Simulation summary

| Crystal | Symmetry | Functional | Remark | Direct-transition absorption onset at α = 1 × 10⁴ cm⁻¹ [eV] | Calculated absorption onset relative to the band gap [eV] | Direct-transition absorption onset at α = 10 × 10⁴ cm⁻¹ [eV] | Direct optical absorption coefficient α at λ = 589 nm [per μm] | Ideal solar conversion efficiency of a 0.5 micron thick PV cell without phonon-assisted absorption [%] |
|---|---|---|---|---|---|---|---|---|
| NaBaYBr6 | No. 163 | r2SCAN+rVV10 shifted to the HSE06 gap | - | 5.69 | 0.09 | 5.77 | 0.00 | 0.0 |
| Cr2GeO4F2 | No. 62 | r2SCAN+U shifted to the HSE06 gap | - | 5.15 | 0.09 | 5.55 | 0.00 | 0.0 |
| C13H16N2S | P-1 | r2SCAN+rVV10 shifted to the HSE06 gap | - | 4.37 | 0.07 | 4.43 | 0.00 | 0.0 |
| LaTe2O5Br | I4/mmm | r2SCAN+rVV10 shifted to the HSE06 gap | - | 3.55 | 0.08 | 3.96 | 0.00 | 0.9 |
| Cs3Pb2I2Cl5 | No. 139 | r2SCAN+rVV10 shifted to the HSE06 gap | - | 2.98 | 0.01 | 3.67 | 0.00 | 4.7 |
| BiMg2AlO6 | R3 | r2SCAN shifted to the HSE06 gap | - | 3.18 | 0.12 | 3.65 | 0.00 | 2.8 |
| K2MgS2 | Ibam | r2SCAN+rVV10 shifted to the HSE06 gap | - | 4.36 | 0.37 | 5.09 | 0.00 | 0.0 |
| Rb2TcClF5 | No. 107 | r2SCAN shifted to the HSE06 gap | - | 4.30 | 0.07 | 5.88 | 0.00 | 0.0 |
| CH5B9Br5Cs | No. 129 | r2SCAN+rVV10 shifted to the HSE06 gap | - | 5.26 | 0.74 | 5.47 | 0.00 | 0.0 |
| BaSr2Sc2O6 | No. 139 | r2SCAN shifted to the HSE06 gap | - | 4.07 | 0.71 | 5.56 | 0.00 | 0.1 |
| C12H11Br2NO4 | No. 2 | r2SCAN+rVV10 shifted to the HSE06 gap | - | 4.34 | 0.08 | 4.41 | 0.00 | 0.0 |
| CsDyMnCl6 | P312 | r2SCAN+U+rVV10 shifted to the HSE06 gap | 4f levels left out | 5.70 | 0.22 | 6.68 | 0.00 | 0.0 |